Relaxed structures from a DFT study of the etch step (*Si)2SnCl2 + HCl(g) → (*Si)SnCl3 + *SiH (HCl breaking the Sn-Si back bond; once the site has reacted with 1 Cl2; Sn in place of the reacting Si atom) on Si(100)-(2×1), with one Cl on each dimer atom

They can include metastable forms, forms that only their symmetry keeps from distorting, and reference structures, such as a clean host or a free molecule. Many lattices were held, and may come from another functional. Learned potentials proposed many of the starting structures, and made any amorphous part.

A slab (11 Cl, 17 H, 55 Si and 1 Sn atoms), relaxed in r2SCAN+rVV10 with the first 32 atoms held:
84
Lattice="10.8715 0 0 0 10.8715 0 0 0 27.5" pbc="T T F"
H 0.81 0.81 6
H 6.24 0.8 6
H 1.91 1.91 6
H 7.35 1.91 6
H 3.52 3.52 6
H 8.96 3.52 6
H 4.63 4.63 6
H 10.07 4.63 6
H 0.8 6.24 6
H 6.24 6.24 6
H 1.91 7.35 6
H 7.35 7.35 6
H 3.52 8.96 6
H 8.96 8.96 6
H 4.63 10.07 6
H 10.07 10.07 6
Si 0 0 6.93
Si 5.44 0 6.93
Si 2.72 2.72 6.93
Si 8.15 2.72 6.93
Si 0 5.44 6.93
Si 5.44 5.44 6.93
Si 2.72 8.15 6.93
Si 8.15 8.15 6.93
Si 4.08 1.36 8.29
Si 9.51 1.36 8.29
Si 1.36 4.08 8.29
Si 6.79 4.08 8.29
Si 4.08 6.79 8.29
Si 9.51 6.79 8.29
Si 1.36 9.51 8.29
Si 6.79 9.51 8.29
Si 8.122 0.023 9.634
Si 0.013 2.722 9.622
Si 8.148 5.422 9.639
Si 2.71 5.45 9.647
Si 0.031 8.119 9.638
Si 5.44 2.703 9.659
Si 5.409 8.177 9.653
Si 2.739 10.863 9.667
Si 9.515 9.511 10.883
Si 1.381 1.39 10.977
Si 4.063 4.08 10.968
Si 9.521 4.054 10.98
Si 6.76 6.785 10.952
Si 6.775 1.35 11.071
Si 1.393 6.793 11.072
Si 4.096 9.531 11.098
Si 8.125 8.194 12.203
Si 0.015 10.837 12.214
Si 5.43 5.396 12.319
Si 8.231 2.67 12.375
Si 2.692 2.799 12.364
Si 10.826 5.427 12.366
Si 5.41 0.053 12.535
Si 2.777 8.131 12.483
Si 6.923 4.129 13.637
Si 9.477 6.89 13.588
Si 9.548 1.202 13.682
Si 6.861 9.46 13.738
Si 1.366 9.594 13.678
Si 3.994 1.523 13.846
Si 1.165 3.984 13.757
Si 4.184 6.727 13.817
Si 10.443 8.62 14.809
Si 7.773 5.962 14.868
Si 6.028 7.639 14.947
Si 8.719 10.26 14.927
Si 2.181 0.508 14.994
Si 0.367 2.128 14.971
Si 5.556 2.891 15.045
Sn 2.696 5.231 15.448
Cl 6.446 1.513 16.248
Cl 5.324 4.501 16.413
Cl 2.691 3.091 16.702
Cl 10.849 8.054 16.729
Cl 10.353 2.575 16.772
Cl 8.468 5.513 16.762
Cl 5.651 8.137 16.903
Cl 2.633 10.631 16.852
Cl 8.572 10.398 16.979
Cl 2.575 6.425 17.438
H 6.934 5.994 18.766
Cl 6.129 5.748 19.733

A slab (11 Cl, 17 H, 55 Si and 1 Sn atoms), relaxed in r2SCAN+rVV10 with the first 32 atoms held:
84
Lattice="10.8715 0 0 0 10.8715 0 0 0 27.5" pbc="T T F"
H 0.81 0.81 6
H 6.24 0.8 6
H 1.91 1.91 6
H 7.35 1.91 6
H 3.52 3.52 6
H 8.96 3.52 6
H 4.63 4.63 6
H 10.07 4.63 6
H 0.8 6.24 6
H 6.24 6.24 6
H 1.91 7.35 6
H 7.35 7.35 6
H 3.52 8.96 6
H 8.96 8.96 6
H 4.63 10.07 6
H 10.07 10.07 6
Si 0 0 6.93
Si 5.44 0 6.93
Si 2.72 2.72 6.93
Si 8.15 2.72 6.93
Si 0 5.44 6.93
Si 5.44 5.44 6.93
Si 2.72 8.15 6.93
Si 8.15 8.15 6.93
Si 4.08 1.36 8.29
Si 9.51 1.36 8.29
Si 1.36 4.08 8.29
Si 6.79 4.08 8.29
Si 4.08 6.79 8.29
Si 9.51 6.79 8.29
Si 1.36 9.51 8.29
Si 6.79 9.51 8.29
Si 8.134 0.016 9.642
Si 5.476 2.676 9.632
Si 10.865 2.737 9.64
Si 2.687 5.466 9.64
Si 5.416 8.164 9.644
Si 10.866 8.153 9.634
Si 8.165 5.414 9.667
Si 2.737 10.862 9.666
Si 4.088 4.059 10.867
Si 9.498 9.523 10.948
Si 1.372 1.398 10.965
Si 1.326 6.825 11.043
Si 6.762 6.785 10.963
Si 6.811 1.342 11.08
Si 9.541 4.066 11.068
Si 4.088 9.495 11.072
Si 0 0.026 12.259
Si 2.753 2.8 12.281
Si 5.364 5.391 12.262
Si 8.122 8.159 12.269
Si 2.708 8.135 12.448
Si 8.2 2.696 12.455
Si 0.015 5.449 12.459
Si 5.454 10.839 12.471
Si 4.032 1.413 13.687
Si 6.768 4.124 13.663
Si 1.668 4.316 13.733
Si 3.84 6.47 13.7
Si 9.423 6.838 13.709
Si 1.325 9.602 13.7
Si 9.632 1.332 13.78
Si 6.801 9.383 13.795
Si 2.243 0.548 14.929
Si 0.644 2.382 14.907
Si 7.603 5.917 14.924
Si 5.734 7.484 14.905
Si 10.426 8.611 14.869
Si 5.361 2.829 14.991
Si 8.717 10.293 14.993
Cl 4.249 4.06 16.213
Cl 6.479 1.686 16.261
Cl 0.141 8.101 16.777
Cl 2.754 0.105 16.872
Cl 10.868 2.648 16.869
Cl 8.101 5.422 16.85
Cl 5.355 8.02 16.874
Cl 8.547 10.435 17.041
Sn 1.46 5.114 18.07
H 3.259 7.985 18.343
Cl 2.607 7.616 19.389
Cl 2.719 3.65 19.478
Cl 10.452 5.389 19.52

A slab (11 Cl, 17 H, 55 Si and 1 Sn atoms), relaxed in r2SCAN+rVV10 with the first 32 atoms held:
84
Lattice="10.8715 0 0 0 10.8715 0 0 0 27.5" pbc="T T F"
H 0.81 0.81 6
H 6.24 0.8 6
H 1.91 1.91 6
H 7.35 1.91 6
H 3.52 3.52 6
H 8.96 3.52 6
H 4.63 4.63 6
H 10.07 4.63 6
H 0.8 6.24 6
H 6.24 6.24 6
H 1.91 7.35 6
H 7.35 7.35 6
H 3.52 8.96 6
H 8.96 8.96 6
H 4.63 10.07 6
H 10.07 10.07 6
Si 0 0 6.93
Si 5.44 0 6.93
Si 2.72 2.72 6.93
Si 8.15 2.72 6.93
Si 0 5.44 6.93
Si 5.44 5.44 6.93
Si 2.72 8.15 6.93
Si 8.15 8.15 6.93
Si 4.08 1.36 8.29
Si 9.51 1.36 8.29
Si 1.36 4.08 8.29
Si 6.79 4.08 8.29
Si 4.08 6.79 8.29
Si 9.51 6.79 8.29
Si 1.36 9.51 8.29
Si 6.79 9.51 8.29
Si 8.134 0.015 9.641
Si 5.476 2.675 9.632
Si 10.865 2.736 9.638
Si 2.687 5.466 9.64
Si 5.417 8.162 9.644
Si 10.867 8.153 9.634
Si 8.166 5.414 9.667
Si 2.738 10.861 9.666
Si 4.087 4.059 10.867
Si 9.496 9.521 10.947
Si 1.371 1.396 10.964
Si 1.326 6.823 11.043
Si 6.762 6.783 10.962
Si 6.81 1.34 11.08
Si 9.541 4.064 11.067
Si 4.089 9.493 11.072
Si 10.87 0.025 12.258
Si 2.753 2.797 12.279
Si 5.365 5.39 12.261
Si 8.122 8.157 12.269
Si 2.707 8.134 12.448
Si 8.2 2.693 12.453
Si 0.016 5.446 12.458
Si 5.453 10.836 12.472
Si 4.03 1.409 13.685
Si 6.768 4.12 13.66
Si 1.668 4.312 13.731
Si 3.843 6.471 13.7
Si 9.425 6.835 13.706
Si 1.322 9.599 13.698
Si 9.632 1.331 13.779
Si 6.801 9.381 13.795
Si 2.24 0.544 14.928
Si 0.643 2.381 14.905
Si 7.608 5.909 14.921
Si 5.741 7.478 14.907
Si 10.425 8.608 14.87
Si 5.36 2.823 14.987
Si 8.718 10.291 14.993
Cl 4.246 4.055 16.205
Cl 6.474 1.679 16.259
Cl 8.103 5.409 16.847
Cl 0.133 8.1 16.78
Cl 2.749 0.096 16.869
Cl 10.868 2.657 16.866
Cl 5.38 8.019 16.88
Cl 8.549 10.438 17.04
Sn 1.47 5.123 18.061
H 3.46 7.863 18.442
Cl 2.631 7.613 19.395
Cl 2.725 3.652 19.467
Cl 10.469 5.416 19.515

A slab (11 Cl, 17 H, 55 Si and 1 Sn atoms), relaxed in r2SCAN+rVV10 with the first 32 atoms held:
84
Lattice="10.8715 0 0 0 10.8715 0 0 0 27.5" pbc="T T F"
H 0.81 0.81 6
H 6.24 0.8 6
H 1.91 1.91 6
H 7.35 1.91 6
H 3.52 3.52 6
H 8.96 3.52 6
H 4.63 4.63 6
H 10.07 4.63 6
H 0.8 6.24 6
H 6.24 6.24 6
H 1.91 7.35 6
H 7.35 7.35 6
H 3.52 8.96 6
H 8.96 8.96 6
H 4.63 10.07 6
H 10.07 10.07 6
Si 0 0 6.93
Si 5.44 0 6.93
Si 2.72 2.72 6.93
Si 8.15 2.72 6.93
Si 0 5.44 6.93
Si 5.44 5.44 6.93
Si 2.72 8.15 6.93
Si 8.15 8.15 6.93
Si 4.08 1.36 8.29
Si 9.51 1.36 8.29
Si 1.36 4.08 8.29
Si 6.79 4.08 8.29
Si 4.08 6.79 8.29
Si 9.51 6.79 8.29
Si 1.36 9.51 8.29
Si 6.79 9.51 8.29
Si 8.122 0.023 9.633
Si 0.011 2.723 9.622
Si 2.71 5.45 9.647
Si 8.147 5.423 9.639
Si 0.03 8.119 9.637
Si 5.44 2.703 9.658
Si 5.409 8.177 9.654
Si 2.74 10.864 9.666
Si 9.512 9.509 10.883
Si 1.378 1.389 10.974
Si 4.063 4.079 10.967
Si 9.519 4.055 10.98
Si 6.758 6.783 10.955
Si 6.775 1.349 11.07
Si 1.39 6.792 11.071
Si 4.093 9.529 11.096
Si 8.122 8.193 12.204
Si 0.011 10.837 12.21
Si 5.427 5.394 12.324
Si 8.229 2.67 12.375
Si 2.689 2.798 12.36
Si 10.823 5.427 12.367
Si 5.407 0.051 12.531
Si 2.773 8.129 12.482
Si 6.92 4.123 13.643
Si 9.471 6.888 13.592
Si 9.544 1.199 13.678
Si 6.855 9.458 13.737
Si 1.36 9.592 13.674
Si 3.988 1.519 13.841
Si 1.16 3.977 13.754
Si 4.175 6.724 13.82
Si 10.436 8.622 14.807
Si 7.766 5.96 14.873
Si 6.02 7.637 14.946
Si 8.711 10.261 14.923
Si 2.177 0.504 14.99
Si 0.362 2.123 14.969
Si 5.545 2.884 15.045
Sn 2.686 5.221 15.448
Cl 6.416 1.508 16.262
Cl 5.307 4.501 16.405
Cl 2.679 3.077 16.701
Cl 10.845 8.068 16.73
Cl 10.337 2.579 16.763
Cl 8.451 5.525 16.773
Cl 2.642 10.618 16.841
Cl 5.639 8.141 16.901
Cl 8.564 10.405 16.975
Cl 2.553 6.41 17.441
H 6.814 6.085 18.766
Cl 6.026 5.778 19.73

A slab (11 Cl, 17 H, 55 Si and 1 Sn atoms), relaxed in r2SCAN+rVV10 with the first 32 atoms held:
84
Lattice="10.8715 0 0 0 10.8715 0 0 0 27.5" pbc="T T F"
H 0.81 0.81 6
H 6.24 0.8 6
H 1.91 1.91 6
H 7.35 1.91 6
H 3.52 3.52 6
H 8.96 3.52 6
H 4.63 4.63 6
H 10.07 4.63 6
H 0.8 6.24 6
H 6.24 6.24 6
H 1.91 7.35 6
H 7.35 7.35 6
H 3.52 8.96 6
H 8.96 8.96 6
H 4.63 10.07 6
H 10.07 10.07 6
Si 0 0 6.93
Si 5.44 0 6.93
Si 2.72 2.72 6.93
Si 8.15 2.72 6.93
Si 0 5.44 6.93
Si 5.44 5.44 6.93
Si 2.72 8.15 6.93
Si 8.15 8.15 6.93
Si 4.08 1.36 8.29
Si 9.51 1.36 8.29
Si 1.36 4.08 8.29
Si 6.79 4.08 8.29
Si 4.08 6.79 8.29
Si 9.51 6.79 8.29
Si 1.36 9.51 8.29
Si 6.79 9.51 8.29
Si 8.134 0.015 9.641
Si 5.475 2.676 9.632
Si 10.865 2.736 9.639
Si 2.687 5.466 9.64
Si 5.417 8.163 9.645
Si 10.868 8.151 9.632
Si 8.165 5.414 9.668
Si 2.738 10.862 9.666
Si 4.087 4.059 10.868
Si 9.499 9.521 10.945
Si 1.371 1.397 10.965
Si 1.327 6.824 11.043
Si 6.762 6.784 10.964
Si 6.809 1.342 11.079
Si 9.542 4.065 11.068
Si 4.088 9.495 11.072
Si 0 0.022 12.256
Si 2.753 2.8 12.281
Si 5.363 5.391 12.264
Si 8.125 8.158 12.267
Si 2.706 8.135 12.449
Si 8.199 2.695 12.452
Si 0.017 5.449 12.46
Si 5.453 10.84 12.471
Si 4.031 1.413 13.688
Si 6.769 4.122 13.661
Si 1.669 4.317 13.735
Si 3.836 6.467 13.701
Si 9.426 6.838 13.709
Si 1.323 9.602 13.7
Si 9.63 1.328 13.773
Si 6.803 9.384 13.789
Si 2.24 0.548 14.93
Si 0.638 2.378 14.9
Si 7.604 5.914 14.921
Si 5.738 7.483 14.897
Si 10.427 8.611 14.873
Si 5.361 2.829 14.99
Si 8.717 10.292 14.993
Cl 4.25 4.066 16.207
Cl 6.474 1.686 16.263
Cl 8.094 5.417 16.849
Cl 0.138 8.108 16.783
Cl 2.749 0.106 16.872
Cl 10.83 2.628 16.856
Cl 5.386 8.051 16.867
Cl 8.546 10.439 17.041
Sn 1.414 5.085 17.994
H 3.545 7.671 18.394
Cl 2.69 7.472 19.338
Cl 2.669 3.586 19.374
Cl 10.462 5.426 19.5

A slab (11 Cl, 17 H, 55 Si and 1 Sn atoms), relaxed in r2SCAN+rVV10 with the first 32 atoms held:
84
Lattice="10.8715 0 0 0 10.8715 0 0 0 27.5" pbc="T T F"
H 0.81 0.81 6
H 6.24 0.8 6
H 1.91 1.91 6
H 7.35 1.91 6
H 3.52 3.52 6
H 8.96 3.52 6
H 4.63 4.63 6
H 10.07 4.63 6
H 0.8 6.24 6
H 6.24 6.24 6
H 1.91 7.35 6
H 7.35 7.35 6
H 3.52 8.96 6
H 8.96 8.96 6
H 4.63 10.07 6
H 10.07 10.07 6
Si 0 0 6.93
Si 5.44 0 6.93
Si 2.72 2.72 6.93
Si 8.15 2.72 6.93
Si 0 5.44 6.93
Si 5.44 5.44 6.93
Si 2.72 8.15 6.93
Si 8.15 8.15 6.93
Si 4.08 1.36 8.29
Si 9.51 1.36 8.29
Si 1.36 4.08 8.29
Si 6.79 4.08 8.29
Si 4.08 6.79 8.29
Si 9.51 6.79 8.29
Si 1.36 9.51 8.29
Si 6.79 9.51 8.29
Si 8.133 0.015 9.641
Si 5.475 2.676 9.633
Si 10.865 2.736 9.639
Si 2.687 5.466 9.64
Si 5.417 8.163 9.644
Si 10.868 8.151 9.633
Si 8.166 5.414 9.667
Si 2.739 10.862 9.666
Si 4.086 4.059 10.868
Si 9.497 9.52 10.945
Si 1.371 1.396 10.964
Si 1.327 6.823 11.044
Si 6.763 6.783 10.962
Si 6.808 1.34 11.079
Si 9.54 4.063 11.067
Si 4.089 9.494 11.072
Si 10.87 0.022 12.255
Si 2.752 2.799 12.281
Si 5.364 5.391 12.262
Si 8.123 8.157 12.268
Si 2.708 8.134 12.449
Si 8.199 2.693 12.452
Si 0.016 5.445 12.459
Si 5.453 10.837 12.473
Si 4.029 1.411 13.687
Si 6.768 4.12 13.66
Si 1.664 4.31 13.736
Si 3.844 6.472 13.702
Si 9.426 6.835 13.706
Si 1.323 9.6 13.698
Si 9.629 1.326 13.774
Si 6.802 9.381 13.792
Si 2.239 0.545 14.929
Si 0.636 2.376 14.901
Si 7.607 5.909 14.92
Si 5.743 7.481 14.903
Si 10.427 8.607 14.869
Si 5.36 2.825 14.989
Si 8.718 10.289 14.992
Cl 4.25 4.055 16.214
Cl 6.478 1.68 16.256
Cl 8.098 5.409 16.847
Cl 0.139 8.101 16.779
Cl 2.745 0.1 16.87
Cl 10.836 2.633 16.856
Cl 5.391 8.038 16.874
Cl 8.55 10.432 17.04
Sn 1.433 5.096 18.008
H 3.511 7.727 18.412
Cl 2.672 3.586 19.391
Cl 2.675 7.509 19.367
Cl 10.454 5.429 19.482

A slab (11 Cl, 17 H, 55 Si and 1 Sn atoms), relaxed in r2SCAN+rVV10 with the first 32 atoms held:
84
Lattice="10.8715 0 0 0 10.8715 0 0 0 27.5" pbc="T T F"
H 0.81 0.81 6
H 6.24 0.8 6
H 1.91 1.91 6
H 7.35 1.91 6
H 3.52 3.52 6
H 8.96 3.52 6
H 4.63 4.63 6
H 10.07 4.63 6
H 0.8 6.24 6
H 6.24 6.24 6
H 1.91 7.35 6
H 7.35 7.35 6
H 3.52 8.96 6
H 8.96 8.96 6
H 4.63 10.07 6
H 10.07 10.07 6
Si 0 0 6.93
Si 5.44 0 6.93
Si 2.72 2.72 6.93
Si 8.15 2.72 6.93
Si 0 5.44 6.93
Si 5.44 5.44 6.93
Si 2.72 8.15 6.93
Si 8.15 8.15 6.93
Si 4.08 1.36 8.29
Si 9.51 1.36 8.29
Si 1.36 4.08 8.29
Si 6.79 4.08 8.29
Si 4.08 6.79 8.29
Si 9.51 6.79 8.29
Si 1.36 9.51 8.29
Si 6.79 9.51 8.29
Si 8.141 0.009 9.645
Si 10.853 2.745 9.633
Si 2.689 5.46 9.64
Si 0.024 8.123 9.648
Si 5.433 8.154 9.641
Si 2.735 10.862 9.633
Si 5.458 2.705 9.653
Si 8.149 5.419 9.666
Si 1.355 1.372 10.919
Si 4.065 4.093 10.923
Si 9.51 9.489 10.933
Si 6.767 6.786 10.995
Si 4.102 9.519 11.017
Si 6.815 1.365 11.067
Si 9.519 4.077 11.061
Si 1.35 6.771 11.087
Si 10.854 0.021 12.227
Si 2.734 2.726 12.24
Si 5.332 5.448 12.328
Si 8.196 8.109 12.293
Si 2.735 8.191 12.393
Si 5.477 10.835 12.424
Si 8.181 2.72 12.466
Si 10.862 5.398 12.499
Si 4.017 1.358 13.627
Si 1.327 9.591 13.628
Si 1.353 3.873 13.735
Si 6.756 4.179 13.683
Si 6.907 9.451 13.72
Si 9.554 1.255 13.762
Si 9.489 6.817 13.832
Si 4.102 6.885 13.789
Si 2.272 0.449 14.901
Si 5.396 2.734 14.901
Si 10.469 8.679 14.893
Si 0.503 2.076 14.973
Si 7.603 5.954 14.984
Si 5.958 7.723 14.961
Si 8.718 10.287 14.964
Sn 2.448 5.55 15.378
Cl 6.576 1.584 16.096
Cl 0.076 5.567 16.06
Cl 4.307 3.741 16.38
Cl 2.955 0.032 16.79
Cl 0.332 8.605 16.813
Cl 7.807 5.37 16.944
Cl 5.565 8.306 16.884
Cl 0.089 2.369 16.956
Cl 8.497 10.398 17.013
Cl 2.906 6.239 17.616
H 2.515 4.35 18.997
Cl 2.542 3.214 19.605

A slab (11 Cl, 17 H, 55 Si and 1 Sn atoms), relaxed in r2SCAN+rVV10 with the first 32 atoms held:
84
Lattice="10.8715 0 0 0 10.8715 0 0 0 27.5" pbc="T T F"
H 0.81 0.81 6
H 6.24 0.8 6
H 1.91 1.91 6
H 7.35 1.91 6
H 3.52 3.52 6
H 8.96 3.52 6
H 4.63 4.63 6
H 10.07 4.63 6
H 0.8 6.24 6
H 6.24 6.24 6
H 1.91 7.35 6
H 7.35 7.35 6
H 3.52 8.96 6
H 8.96 8.96 6
H 4.63 10.07 6
H 10.07 10.07 6
Si 0 0 6.93
Si 5.44 0 6.93
Si 2.72 2.72 6.93
Si 8.15 2.72 6.93
Si 0 5.44 6.93
Si 5.44 5.44 6.93
Si 2.72 8.15 6.93
Si 8.15 8.15 6.93
Si 4.08 1.36 8.29
Si 9.51 1.36 8.29
Si 1.36 4.08 8.29
Si 6.79 4.08 8.29
Si 4.08 6.79 8.29
Si 9.51 6.79 8.29
Si 1.36 9.51 8.29
Si 6.79 9.51 8.29
Si 8.141 0.009 9.644
Si 10.854 2.745 9.632
Si 2.689 5.46 9.639
Si 0.023 8.124 9.649
Si 5.433 8.154 9.641
Si 2.735 10.863 9.634
Si 5.459 2.704 9.653
Si 8.149 5.42 9.667
Si 1.356 1.374 10.921
Si 4.066 4.093 10.923
Si 9.508 9.49 10.934
Si 6.766 6.786 10.995
Si 4.103 9.52 11.016
Si 6.817 1.365 11.067
Si 9.521 4.077 11.06
Si 1.35 6.77 11.085
Si 10.853 0.022 12.228
Si 2.734 2.728 12.243
Si 5.331 5.448 12.328
Si 8.195 8.108 12.294
Si 2.735 8.189 12.39
Si 5.479 10.834 12.424
Si 8.184 2.721 12.466
Si 10.862 5.397 12.499
Si 4.021 1.36 13.626
Si 1.325 9.588 13.625
Si 1.362 3.885 13.742
Si 6.757 4.178 13.681
Si 6.906 9.45 13.722
Si 9.553 1.255 13.766
Si 9.488 6.814 13.833
Si 4.096 6.882 13.789
Si 2.276 0.443 14.893
Si 5.401 2.734 14.901
Si 10.468 8.675 14.893
Si 0.513 2.075 14.961
Si 7.599 5.955 14.983
Si 5.951 7.722 14.96
Si 8.719 10.283 14.966
Sn 2.444 5.561 15.396
Cl 0.045 5.554 16.031
Cl 6.58 1.577 16.093
Cl 4.326 3.752 16.377
Cl 2.951 0.027 16.787
Cl 0.337 8.588 16.809
Cl 7.798 5.373 16.944
Cl 5.543 8.293 16.883
Cl 0.084 2.367 16.961
Cl 8.498 10.389 17.017
Cl 2.865 6.184 17.628
H 2.017 2.484 18.625
Cl 2.875 2.567 19.575

A slab (11 Cl, 17 H, 55 Si and 1 Sn atoms), relaxed in r2SCAN+rVV10 with the first 32 atoms held:
84
Lattice="10.8715 0 0 0 10.8715 0 0 0 27.5" pbc="T T F"
H 0.81 0.81 6
H 6.24 0.8 6
H 1.91 1.91 6
H 7.35 1.91 6
H 3.52 3.52 6
H 8.96 3.52 6
H 4.63 4.63 6
H 10.07 4.63 6
H 0.8 6.24 6
H 6.24 6.24 6
H 1.91 7.35 6
H 7.35 7.35 6
H 3.52 8.96 6
H 8.96 8.96 6
H 4.63 10.07 6
H 10.07 10.07 6
Si 0 0 6.93
Si 5.44 0 6.93
Si 2.72 2.72 6.93
Si 8.15 2.72 6.93
Si 0 5.44 6.93
Si 5.44 5.44 6.93
Si 2.72 8.15 6.93
Si 8.15 8.15 6.93
Si 4.08 1.36 8.29
Si 9.51 1.36 8.29
Si 1.36 4.08 8.29
Si 6.79 4.08 8.29
Si 4.08 6.79 8.29
Si 9.51 6.79 8.29
Si 1.36 9.51 8.29
Si 6.79 9.51 8.29
Si 8.135 0.016 9.644
Si 5.482 2.672 9.63
Si 10.864 2.734 9.64
Si 2.687 5.467 9.638
Si 5.417 8.161 9.644
Si 10.864 8.158 9.635
Si 8.165 5.412 9.668
Si 2.74 10.859 9.665
Si 4.094 4.058 10.855
Si 1.371 1.391 10.961
Si 1.325 6.829 11.038
Si 6.762 6.783 10.963
Si 9.498 9.527 10.955
Si 6.814 1.34 11.085
Si 9.534 4.058 11.071
Si 4.092 9.491 11.072
Si 10.868 0.034 12.271
Si 2.765 2.79 12.259
Si 5.361 5.388 12.258
Si 8.121 8.156 12.271
Si 0.018 5.444 12.445
Si 2.706 8.136 12.447
Si 8.197 2.69 12.474
Si 5.461 10.83 12.472
Si 4.03 1.399 13.675
Si 6.75 4.119 13.671
Si 1.686 4.314 13.693
Si 3.841 6.47 13.695
Si 9.424 6.827 13.699
Si 1.323 9.601 13.701
Si 9.646 1.345 13.809
Si 6.808 9.379 13.805
Si 2.238 0.553 14.926
Si 0.674 2.423 14.918
Si 7.594 5.916 14.914
Si 5.73 7.486 14.922
Si 10.434 8.587 14.865
Si 5.335 2.815 14.997
Si 8.736 10.286 15.006
Cl 4.166 3.994 16.223
Cl 6.474 1.68 16.262
Cl 0.176 7.989 16.742
Cl 2.753 0.093 16.863
Cl 0.163 2.839 16.878
Cl 8.062 5.392 16.853
Cl 5.331 8.013 16.872
Cl 8.585 10.436 17.058
Cl 2.555 5.86 18.45
H 2.197 6.918 19.163
Sn 10.778 5.518 19.674
Cl 0.664 7.774 20.318
Cl 0.92 4.359 21.475

A slab (11 Cl, 17 H, 55 Si and 1 Sn atoms), relaxed in r2SCAN+rVV10 with the first 32 atoms held:
84
Lattice="10.8715 0 0 0 10.8715 0 0 0 27.5" pbc="T T F"
H 0.81 0.81 6
H 6.24 0.8 6
H 1.91 1.91 6
H 7.35 1.91 6
H 3.52 3.52 6
H 8.96 3.52 6
H 4.63 4.63 6
H 10.07 4.63 6
H 0.8 6.24 6
H 6.24 6.24 6
H 1.91 7.35 6
H 7.35 7.35 6
H 3.52 8.96 6
H 8.96 8.96 6
H 4.63 10.07 6
H 10.07 10.07 6
Si 0 0 6.93
Si 5.44 0 6.93
Si 2.72 2.72 6.93
Si 8.15 2.72 6.93
Si 0 5.44 6.93
Si 5.44 5.44 6.93
Si 2.72 8.15 6.93
Si 8.15 8.15 6.93
Si 4.08 1.36 8.29
Si 9.51 1.36 8.29
Si 1.36 4.08 8.29
Si 6.79 4.08 8.29
Si 4.08 6.79 8.29
Si 9.51 6.79 8.29
Si 1.36 9.51 8.29
Si 6.79 9.51 8.29
Si 8.122 0.023 9.634
Si 0.011 2.722 9.622
Si 8.147 5.423 9.638
Si 2.71 5.45 9.647
Si 0.03 8.119 9.638
Si 5.439 2.704 9.659
Si 5.41 8.177 9.655
Si 2.741 10.863 9.666
Si 9.512 9.509 10.885
Si 1.38 1.388 10.974
Si 4.062 4.08 10.97
Si 9.519 4.055 10.98
Si 6.758 6.78 10.954
Si 6.774 1.35 11.071
Si 1.39 6.792 11.073
Si 4.093 9.529 11.097
Si 8.122 8.19 12.205
Si 0.012 10.838 12.211
Si 5.428 5.394 12.326
Si 8.228 2.671 12.374
Si 2.687 2.799 12.361
Si 10.821 5.427 12.368
Si 5.407 0.05 12.532
Si 2.772 8.13 12.484
Si 6.921 4.123 13.644
Si 9.467 6.884 13.595
Si 9.544 1.199 13.678
Si 6.857 9.458 13.739
Si 1.358 9.593 13.676
Si 3.983 1.515 13.84
Si 1.157 3.977 13.754
Si 4.174 6.725 13.821
Si 10.436 8.617 14.807
Si 7.771 5.952 14.887
Si 6.026 7.632 14.939
Si 8.714 10.261 14.925
Si 2.169 0.506 14.995
Si 0.355 2.127 14.971
Si 5.545 2.875 15.037
Sn 2.686 5.22 15.45
Cl 6.409 1.502 16.263
Cl 5.299 4.495 16.394
Cl 2.669 3.085 16.714
Cl 10.844 8.048 16.726
Cl 10.325 2.595 16.757
Cl 8.417 5.532 16.79
Cl 2.627 10.624 16.849
Cl 5.645 8.186 16.894
Cl 8.577 10.412 16.977
Cl 2.575 6.425 17.441
H 5.543 6.486 18.779
Cl 5.726 5.704 19.778

A slab (11 Cl, 17 H, 55 Si and 1 Sn atoms), relaxed in r2SCAN+rVV10 with the first 32 atoms held:
84
Lattice="10.8715 0 0 0 10.8715 0 0 0 27.5" pbc="T T F"
H 0.81 0.81 6
H 6.24 0.8 6
H 1.91 1.91 6
H 7.35 1.91 6
H 3.52 3.52 6
H 8.96 3.52 6
H 4.63 4.63 6
H 10.07 4.63 6
H 0.8 6.24 6
H 6.24 6.24 6
H 1.91 7.35 6
H 7.35 7.35 6
H 3.52 8.96 6
H 8.96 8.96 6
H 4.63 10.07 6
H 10.07 10.07 6
Si 0 0 6.93
Si 5.44 0 6.93
Si 2.72 2.72 6.93
Si 8.15 2.72 6.93
Si 0 5.44 6.93
Si 5.44 5.44 6.93
Si 2.72 8.15 6.93
Si 8.15 8.15 6.93
Si 4.08 1.36 8.29
Si 9.51 1.36 8.29
Si 1.36 4.08 8.29
Si 6.79 4.08 8.29
Si 4.08 6.79 8.29
Si 9.51 6.79 8.29
Si 1.36 9.51 8.29
Si 6.79 9.51 8.29
Si 8.123 0.016 9.63
Si 0.013 2.728 9.633
Si 8.178 5.41 9.649
Si 0.03 8.101 9.637
Si 5.412 8.177 9.635
Si 2.727 0.028 9.664
Si 5.432 2.702 9.662
Si 2.697 5.448 9.651
Si 6.774 6.781 10.919
Si 9.511 9.49 10.872
Si 1.377 1.43 11.016
Si 4.043 4.074 10.973
Si 9.564 4.058 11.035
Si 4.09 9.552 11.036
Si 6.78 1.347 11.06
Si 1.37 6.771 11.093
Si 8.132 8.162 12.199
Si 0 10.828 12.188
Si 5.422 5.421 12.262
Si 8.221 2.673 12.372
Si 2.757 8.186 12.393
Si 5.416 0.013 12.49
Si 2.702 2.832 12.455
Si 10.869 5.399 12.507
Si 9.498 1.144 13.645
Si 6.847 4.1 13.592
Si 9.415 6.837 13.64
Si 1.316 9.555 13.645
Si 4.117 6.778 13.68
Si 6.825 9.405 13.708
Si 3.988 1.419 13.81
Si 1.216 3.97 14.006
H 3.124 5.894 14.346
Si 10.401 8.585 14.809
Si 0.341 1.997 14.933
Si 7.645 5.908 14.869
Si 5.934 7.61 14.928
Si 8.667 10.22 14.917
Si 2.187 0.408 14.983
Si 5.465 2.842 14.963
Cl 4.746 4.45 16.027
Cl 6.457 1.686 16.314
Cl 10.322 2.415 16.746
Sn 1.605 4.767 16.722
Cl 10.827 8.033 16.73
Cl 8.13 5.381 16.784
Cl 2.694 10.496 16.805
Cl 5.723 8.217 16.873
Cl 8.509 10.395 16.961
Cl 2.921 6.668 17.17
Cl 2.616 2.872 17.714
Cl 0.097 5.188 18.469
